DFT results

IrSbAs(001) slab (space group P2_1/c), 11.7 Å thin film by HSE -> computed energy band gap 0.00 eV [observed: bulk IrSbAs (phase not stated): band gap = 0.4 eV (ceramic, thermal gap, approximate, from data up to 800 K, resistivity vs temperature)]
Y5Ir3 (space group P6_3/mcm), substitutional Ta impurity at the Y site (Ta_Y) (14-fold site), 1 out of 20 by HSE -> substitution energy 0.80 eV